AuSn3Sb (P21/c) by r2SCAN => energy of formation 0.04 eV per atom
Ru5PdGa6 (Immm) by PBEsol => energy of formation -0.40 eV per atom
Ba-Mg-Ag compound BaMg6Ag2 (P4/mmm) by PET-OMat-S (machine-learned potential) => energy of formation -0.13 eV per atom
InSbO3 (R-3) by MACE-MPA-0+D3(BJ) (machine-learned potential) => energy of formation -1.62 eV per atom
Fe3S4 (triiron tetrasulfide) (P63/m) by PET-OMat-S (machine-learned potential) => energy of formation -0.33 eV per atom
TaTiSi (tantalum titanium silicide) (P4/mbm) by r2SCAN => energy of formation -0.70 eV per atom
Sr4Ga2SiGeN2 (Pm) by r2SCAN => energy of formation -0.78 eV per atom
Zr4I4BrCl3 (P1) by HSE06+D3(BJ) => energy of formation -1.56 eV per atom